cubic In2O3, F-F pair (F_i–F_i), charge -1, spin 1/2, about C1 symmetry, nucleus: In with 1 F at 2.16 Å and 6 O at 2.16 to 2.26 Å, 2.16 Å from the atom with the most spin by HSE06 (remark: the isotropic part lacks core polarization) → A_iso(¹¹⁵In) -70.1 MHz, b(¹¹⁵In) (A∥ = a + 2b) -1.56 MHz